{"formula": "InGaZnO₄ in the amorphous phase", "case": "O atom (bonded to 1 In and 2 Ga; to 1 In, 2 Ga and 1 Zn without the defect; 2.49 Å from the defect) at an O vacancy (charge 0; the missing O was bonded to 2 In, 1 Ga and 1 Zn; nearest metals In at 2.0 Å, In at 2.1 Å, Ga at 2.4 Å, Zn at 2.4 Å and In at 3.2 Å)", "xc": "r²SCAN", "remark": "not checked against measurements; a learned potential made the glass; with the core hole its sign may differ", "initial-state contribution to the O 1s binding energy shift from the average over O atoms in the defect-free film [eV]": 0.14, "O 1s binding energy shift without final-state effects, relative to the same atom in the absence of the defect [eV]": 0.00}